Computed values

## BiLi₂CsBr₆(112̄0) (space group #148), 6.9-Å-thick slab
r2SCAN+rVV10 results
surface energy: 0.19 J/m2

## CsLaSTe (space group R3m), (11-20) surface, 6.7 Å film
optB88-vdW results
remark: doubtful: it includes the strain energy of another functional's geometry
surface energy: 0.61 J/m2

## Rh₃Ir₂(010) (space group #11), 3.8-Å-thick slab
r²SCAN results
surface energy: 2.85 J/m2

## Sr₃SSe₂(112̄0) (space group #164), 10.8-Å-thick slab
HSE results
surface energy: 0.80 J/m2

## TiZr₂HfN₄(110) (space group #99), 9.0-Å-thick slab
optB88-vdW results
remark: doubtful: it includes the strain energy of another functional's geometry
surface energy: 1.75 J/m2

## KRbBrI(110) (space group #123), 3.5-Å-thick slab
MACE-MPA-0 (machine-learned potential) results
surface energy: 0.10 J/m2

## Ge₂Si₂C(010) (space group #8), 7.2-Å-thick slab
GGA-PBEsol results
surface energy: 1.31 J/m2

## MgBe2P2 (space group P-3m1), (10-11) surface, 14.0 Å film
HSEsol results
remark: doubtful: it includes the strain energy of another functional's geometry
surface energy: 0.67 J/m2

## Ta8Zn (space group I4/mmm), (100) surface, 9.6 Å film
PET-OMat-S (machine-learned potential) results
surface energy: 2.71 J/m2

## Rh₂YB₂C(100) (space group #139), 5.6-Å-thick slab
SevenNet-l3i5 (machine-learned potential) results
surface energy: 1.73 J/m2

## hexagonal MgB₂(101̄1), 10.6-Å-thick slab
r²SCAN results
surface energy: 1.91 J/m2

## SnPd₆Ca₂(0001) (space group #164), 6.0-Å-thick slab
r2SCAN+D3(BJ)+SOC results
surface energy: 1.27 J/m2

## PtSeTe (space group P3m1), (11-20) surface, 9.9 Å film
DFT-LDA results
remark: doubtful: it includes the strain energy of another functional's geometry
surface energy: 1.15 J/m2

## Al₅PAsSb₃(112̄0) (space group #160), 8.4-Å-thick slab
r²SCAN results
surface energy: 0.63 J/m2

## Ga₂InN₂As(010) (space group #44), 7.3-Å-thick slab
r2SCAN+rVV10 results
surface energy: 1.03 J/m2

## NiMoTiHf(110) (space group #99), 11.2-Å-thick slab
HISS+SOC results
remark: doubtful: it includes the strain energy of another functional's geometry
surface energy: 2.28 J/m2

## AgNiZr₄(101) (space group #124), 8.2-Å-thick slab
r²SCAN results
surface energy: 1.66 J/m2

## Cu₂RuTa(100) (space group #139), 3.6-Å-thick slab
N12 results
remark: doubtful: it includes the strain energy of another functional's geometry
surface energy: 2.24 J/m2

## TlHg(110) (space group #221), 13.3-Å-thick slab
optB86b-vdW results
remark: doubtful: it includes the strain energy of another functional's geometry
surface energy: 0.40 J/m2

## Pt5Al (space group P-62m), (10-10) surface, 16.6 Å film
HSE12 results
remark: doubtful: it includes the strain energy of another functional's geometry
surface energy: 1.94 J/m2

## Zn₂Ca₃As₄(010) (space group #12), 4.1-Å-thick slab
SevenNet-l3i5 (machine-learned potential) results
surface energy: 0.66 J/m2

## LaNiO3 (space group C2/c), (010) surface, 8.2 Å film
GGA-PBEsol results
surface energy: 1.21 J/m2

## InIr₂U₂(100) (space group #127), 7.6-Å-thick slab
r²SCAN results
remark: doubtful: it includes the strain energy of another functional's geometry
surface energy: 1.66 J/m2

## GaAg₂CaS₄(100) (space group #121), 6.8-Å-thick slab
HISS results
remark: doubtful: it includes the strain energy of another functional's geometry
surface energy: 0.38 J/m2

## Ru3CuAl2 (space group P-3m1), (11-20) surface, 6.3 Å film
WC results
remark: doubtful: it includes the strain energy of another functional's geometry
surface energy: 2.56 J/m2

## BiK₂Rb(112̄0) (space group #187), 12.4-Å-thick slab
r²SCAN results
surface energy: 0.25 J/m2

## GaLa₂Te(112̄0) (space group #166), 10.8-Å-thick slab
MACE-MPA-0 (machine-learned potential) results
surface energy: 0.72 J/m2

## V3WRu2 (space group Cmmm), (010) surface, 19.1 Å film
r²SCAN results
surface energy: 3.08 J/m2

## AuMn₄C₂As(112̄0) (space group #187), 4.4-Å-thick slab
HSE12s results
remark: doubtful: it includes the strain energy of another functional's geometry
surface energy: 0.92 J/m2

## Al₄Rh₃(101̄1) (space group #166), 10.7-Å-thick slab
HSE results
remark: doubtful: it includes the strain energy of another functional's geometry
surface energy: 1.94 J/m2

## BiTb₂O₂(101) (space group #139), 3.7-Å-thick slab
GGA-PBEsol results
surface energy: 0.89 J/m2

## MnBaP₂S₈(112̄0) (space group #147), 8.7-Å-thick slab
HSEsol results
remark: doubtful: it includes the strain energy of another functional's geometry
surface energy: 0.43 J/m2